Within RPBE//r²SCAN+rVV10, the reaction Ge2H6(g) → GeH3* + GeH3* (dissociative adsorption; GeH3 goes to the Si atom and GeH3 to the C atom) at the two atoms of one dimer (bare Si and bare C) on 2×1-reconstructed Si(001), otherwise H-terminated (2.36 nm² cell) (remark: r2SCAN+rVV10 missed its lab check on barriers; other bonds change too; the product isn't quite the equation's) is found to have an activation energy of the reverse reaction of 0.98 eV. The reaction SiH2(g) + Cl* → SiH2Cl* (insertion in a surface bond) at a surface Si atom that is rebonded to a step on Cl-passivated Si(001)-(2×1) with rebonded SB step edges (4.73 nm² cell) was studied in rev-vdW-DF2//r²SCAN+rVV10 (remark: not checked against measurements; a higher saddle may lie on the way; other bonds change too; the product isn't quite the equation's), where its activation energy of the reverse reaction equals 0.54 eV.